DFT results

Co1 Cu6 (space group R$\bar{3}$m), (10$\bar{1}$1) face, thickness t = 10.8 Å; GGA-PBEsol; vacuum work function 4.71 eV